First-principles data

rhenium molybdenum oxide (ReMoO6) (P4/mmm, No. 123), biaxially strained by +2% in the (001) plane / DFT-LDA / N(E) within ~0.2 eV of EF: 0.159 states/eV per atom / strain energy Es: 20.77 meV/atom / mean in-plane stress (negative in compression): 12.23 GPa
beta-MgPd3 (Pm-3m) / GGA-PBE / N(E) within ~0.2 eV of EF: 1.003 states/eV per atom / G_VRH: 40.15 GPa / Hill Young's modulus EH: 109.1 GPa / C11: 155.2 GPa / C12: 114.6 GPa / C44: 63.20 GPa
lead mercury sulfide (PbHgS2) (Amm2, No. 38) / revPBE / N(E) within ~0.2 eV of EF: 0.317 states/eV per atom / average band velocity magnitude at EF: 3.757 10⁵ m/s
ordered Si0.5Ge0.25Sn0.25 (R3m, No. 160) / GGA-PBEsol / N(E) within ~0.2 eV of EF: 0.072 states/eV per atom